Calculated properties

Compound	Case	Theory	Remark	Change in ionization potential relative to the bare film (from the bulk VBM, averaged over both surfaces) [eV]
slab model of the orthorhombic Pca21 HfO2 (111) surface (free-standing, 6 cation layers)	polar axis c, with 1 × (OH⁻ added on the positive face and H⁺ added on the negative face) per 45 Å² cell	one-shot HSE06 on r²SCAN+rVV10 orbitals and geometries	not checked against measurements; sensitive to the arrangement of H	-0.63
freestanding (100)-oriented tetragonal Hf0.5Zr0.5O2 (P42/nmc) thin film with a thickness of 8 cation layers	indexed on a 3.6 × 3.6 × 5.2 Å cell, Hf and Zr in alternate planes, with 1 × (O replaced by NH) on each face per 37 Å² cell	one-shot HSE06 on r²SCAN+rVV10 orbitals and geometries	not checked against measurements; the bare film is only metastable; it may have no barrier to the lower form; sensitive to the arrangement of H; only metastable	-0.64